DFT results

crystal  space group  case  functional  result
rhombohedral cesium bismuth indium bromide (CsBiIn2Br6)  R3, #146  -  r2SCAN  lowest optical phonon at the zone centre (negative if imaginary) 22.38 cm⁻¹
In3GaSe3S  R3m  at 2 GPa  HSE06+D3(BJ)  calculated band gap 1.31 eV